Simulation summary

Q: What does r2SCAN+D4 give for Ag₂InAlSeS₃ (#1)?
A: The average electron effective mass is 0.18 m₀.

Task: estimate the GGA-PBEsol result for Sc₂AlN₃ (#11) (remark: doubtful).
Answer: average electron effective mass 0.29 m₀

Q: What does GGA-PBEsol give for CsCa₂TaO₅ (#71)?
A: The average electron effective mass is 0.87 m₀.

Task: estimate the PBEsol+D3(BJ) result for BeCuGaS₃ (#8).
Answer: average electron effective mass 0.23 m₀